Simulation summary

monoclinic HfO2 (P2_1/c, #14), Si-Cu pair (Si_Hf–Cu_i), charge +2, spin 1/2, about C1 symmetry, nucleus: Cu with 5 O at 1.91 to 2.24 Å, 1 Si at 2.52 Å and 1 Hf at 2.74 Å, part of the defect and with the most spin by PBEsol on HSE06 geometries -> net spin on the atom (in its Voronoi cell) 0.534 electrons